* C3 N1 S4 Y8 (R-3m): AM05 DOS within ~0.4 eV of E_F 0.150 states/eV per atom
* MnFe3Ni4 (P2/m): r²SCAN+rVV10 DOS within ~0.4 eV of E_F 0.593 states/eV per atom, spin polarization near the Fermi level -51.73 %, largest local spin magnetic moment μ_spin 3.613 μB